Simulation summary

Formula, Symmetry, Functional, Energy of formation [eV/atom]
VPd9Zn2, "P4/mmm, no. 123", r²SCAN, -0.33
ordered Hf0.25Zr0.75Se2, "R-3m, no. 166", r2SCAN+rVV10, -1.55
RbLa2CuSe3S, Cmcm, r2SCAN+rVV10, -1.85
AgCuScF6, "C2/c, no. 15", r2SCAN+U, -2.73
CsEuTaS4, "P21/m, no. 11", r2SCAN+rVV10, -1.69
CsHgSbCl6, P312, r2SCAN+rVV10, -1.26
LaMg4Ru, "Pmma, no. 51", r²SCAN, -0.16
Rh4IrAl5, "P4/mmm, no. 123", r²SCAN, -1.14